crystal	space group	system	functional	remark	γ<sub>eng</sub> at τ<sub>peak</sub> [%]
CdS	#216	in shear on (111) along [11-2], other stresses relaxed	RPBE	not checked against measurements; another distortion may set in much earlier	49